Simulation summary

When Hf2CoPt3Si4 (P-4m2) is calculated with GGA-PBE, the total magnetic moment per atom is 0.1 Bohr magnetons per atom.
When MnNiCl2I2 (Cm) (+0.8% uniaxial strain along [001]) is calculated with DFT-LDA, the total magnetic moment per atom is 1.1 Bohr magnetons per atom.
We ran DFT-LDA on CrVTe4 (P-6m2) and found that its total magnetic moment per atom is 0.1 Bohr magnetons per atom.
When Ruddlesden-Popper La$_{2}$CoO$_{4}$ (I4/mmm, no. 139) is calculated with PW91, the total magnetic moment per atom is 0.3 Bohr magnetons per atom.
When Sr2NiMoO6 (Fm-3m) is calculated with LDA+U, the total magnetic moment per atom is 0.2 Bohr magnetons per atom.
We ran B3LYP on orthorhombic Cd$_{3}$MnTe$_{4}$ (Pmm2, no. 25) (+1.5% (001) biaxial strain) and found that its total magnetic moment per atom is 0.0 Bohr magnetons per atom.
When SrFe2SnO6 (P4/mmm) (at 8 GPa) is calculated with DFT-LDA, the total magnetic moment per atom is 0.4 Bohr magnetons per atom.
When orthorhombic CrNbTe$_{4}$ (Cmmm, no. 65) is calculated with GGA-PBE, the total magnetic moment per atom is 0.4 Bohr magnetons per atom.